Computed values

PBE0@PBE gives Pt2 S3 Se3 Sn1 [P3m1] (uniaxially strained by +0.75% along [11-20]) a calculated smallest direct gap of 1.996 eV.

HSE06@PBE gives wurtzite AlN [P63mc] (+1.2% uniaxial strain along [0001]) a calculated smallest direct gap of 5.537 eV. When unstrained AlN (wurtzite, P63mc) is measured, the band gap is 6.2 eV (298 K).

HSE06@PBE gives a sheet of In3Al2GaSe6 (+2.25% uniaxial strain along a shortest lattice vector, other dimensions held) a calculated smallest direct gap of 2.263 eV.

DFT-PBE gives Al2 In1 P3 [Cmc21] a calculated smallest direct gap of 1.876 eV.